With ωB97M-V//ωB97X-D3(BJ), we obtain for gaseous BMe(OMe) (name: methoxo(methyl)boron) a contribution of boron 2p atomic orbitals to the molecular orbital that loses an electron on vertical ionization of 46 %, a contribution of boron 2s atomic orbitals to the molecular orbital that loses an electron on vertical ionization of 23 %, a contribution of oxygen 2p atomic orbitals to the molecular orbital that loses an electron on vertical ionization of 9 %, a contribution of hydrogen 1s atomic orbitals to the molecular orbital that loses an electron on vertical ionization of 7 %, a contribution of carbon 2p atomic orbitals to the molecular orbital that loses an electron on vertical ionization of 4 % and a contribution from outside the free atoms' occupied shells to the orbital emptied by vertical ionisation of 9 %.

With ωB97M-V//ωB97X-D3(BJ), we obtain for gaseous BHMe (name: hydrido(methyl)boron) a contribution of boron 2p atomic orbitals to the molecular orbital that loses an electron on vertical ionization of 65 %, a contribution of boron 2s atomic orbitals to the molecular orbital that loses an electron on vertical ionization of 14 %, a contribution of hydrogen 1s atomic orbitals to the molecular orbital that loses an electron on vertical ionization of 10 %, a contribution from outside the free atoms' occupied shells to the orbital emptied by vertical ionisation of 7 % and an rms radius of the orbital vacated by ionization without geometry relaxation of 1.4 angstrom.

Calculations on gaseous BCl2 (name: boron dichloride) with ωB97M-V//ωB97X-D3(BJ) yield a contribution of boron 2p atomic orbitals to the molecular orbital that loses an electron on vertical ionization of 32 %, a contribution of boron 2s atomic orbitals to the molecular orbital that loses an electron on vertical ionization of 29 %, a contribution of chlorine 3p atomic orbitals to the molecular orbital that loses an electron on vertical ionization of 29 %, a contribution from outside the free atoms' occupied shells to the orbital emptied by vertical ionisation of 10 % and an rms radius of the orbital vacated by ionization without geometry relaxation of 1.6 angstrom.

Calculations on gaseous BH2(CO) (name: carbonyldihydridoboron) with ωB97M-V//ωB97X-D3(BJ) yield a contribution of boron 2p atomic orbitals to the molecular orbital that loses an electron on vertical ionization of 41 %, a contribution of carbon 2p atomic orbitals to the molecular orbital that loses an electron on vertical ionization of 27 %, a contribution of oxygen 2p atomic orbitals to the molecular orbital that loses an electron on vertical ionization of 22 %, a contribution from outside the free atoms' occupied shells to the orbital emptied by vertical ionisation of 9 % and an rms radius of the orbital vacated by ionization without geometry relaxation of 1.5 angstrom.

With ωB97M-V//ωB97X-D3(BJ), we obtain for gaseous BMe2(NH3) (name: amminedimethylboron) a contribution of boron 2p atomic orbitals to the molecular orbital that loses an electron on vertical ionization of 57 %, a contribution of hydrogen 1s atomic orbitals to the molecular orbital that loses an electron on vertical ionization of 20 %, a contribution of boron 2s atomic orbitals to the molecular orbital that loses an electron on vertical ionization of 9 %, a contribution from outside the free atoms' occupied shells to the orbital emptied by vertical ionisation of 11 % and an rms radius of the orbital vacated by ionization without geometry relaxation of 1.8 angstrom.